First-principles data

BaSnHf2O6 (P4/mmm) | GW (G0W0@PBE) | theoretical direct band gap: 4.122 eV
MgH2 (Imma), started as Imma | PBE0+D3(BJ) | theoretical electronic band gap: 4.78 eV